Simulation summary

Task: estimate the LDA on r2SCAN+rVV10 geometries result for a ferroelectric Pca2_1 Hf$_{0.5}$Zr$_{0.5}$O$_2$(111) film sandwiched between Ru(0001) electrodes under short-circuit conditions (6 cation planes thick, ordered alloy, hcp Ru strained to fit the film, abrupt single-domain model, polarization counted from cubic fluorite, with 1/2 O added and 1/2 H added for each outermost cation at its top interface, polarized away from the top interface) (remark: not checked against measurements; includes any change in the interface's reconstruction).
Answer: energy change from the stoichiometric interface (relative to O2 and H2 at 0 K, uncorrected) -3.14 eV per OH added

Q: What does PBEsol on r2SCAN+rVV10 geometries give for a ferroelectric Pca2_1 Hf$_{0.5}$Zr$_{0.5}$O$_2$(001) film sandwiched between Mo(110) electrodes under short-circuit conditions (8 cation planes thick, ordered alloy, bcc Mo strained to fit the film, abrupt single-domain model, polarization counted from cubic fluorite, with 1/2 O added and 1/2 H added for each outermost cation at its top interface, polarized toward the top interface) (remark: not checked against measurements; includes any change in the interface's reconstruction)?
A: The energy change from the stoichiometric interface (relative to O2 and H2 at 0 K, uncorrected) is -4.47 eV per OH added.